First-principles data

Crystal; Case; Theory; Remark; ΔH_298 with respect to the isolated reactants [kJ/mol]
reactant complex of the gas-phase protolysis TiCp(OH)Cl2 + H2O → TiCp(OH)2Cl + HCl; singlet spin state; ωB97M-V//ωB97X-D3(BJ); not checked against measurements; -34.4
Ta(CH3)2Cl2I···HI precursor complex on the gas-phase protolysis pathway to Ta(CH3)Cl2I2 + CH4; singlet spin state; ωB97M-V//ωB97X-D3(BJ); not checked against measurements; -9.0
reactant complex of the gas-phase ligand exchange WH2Cp2 + Al(N(CH3)2)3 → WH(N(CH3)2)Cp2 + AlH(N(CH3)2)2; singlet spin state; ωB97M-V//ωB97X-D3(BJ); not checked against measurements; -63.0
product complex of the vapor-phase ligand redistribution HfF4 + GeH4 → HfHF3 + GeH3F; singlet spin state; r2SCAN-D4//ωB97X-D3(BJ); not checked against measurements; 105.3